{"compound": "amorphous InGaZnO4 of low density (5.53 g/cm³)", "system": "O atom (bonded to 3 In and 1 Zn; to 2 In and 1 Zn without the defect; 3.92 Å from the defect) at an O vacancy holding one H (charge -1; as H on metal; the missing O was bonded to 3 In and 1 Ga; nearest metals Ga at 1.9 Å, In at 2.6 Å, In at 2.7 Å, In at 3.1 Å and Ga at 3.2 Å)", "method": "r2SCAN", "remark": "not checked against measurements; a learned potential made the glass; metals trap two of the electrons, and in HSE06 such forms are almost never as stable as charge +1; includes a lasting rearrangement of the glass; without the cell's charged background, about 0.2 eV higher per unit of positive charge; with the core hole its sign may differ", "initial-state O 1s core-level shift (CLS) from the mean O binding energy in the defect-free film [eV]": -0.24, "defect-induced initial-state shift in the O 1s binding energy of the same atom [eV]": 0.01}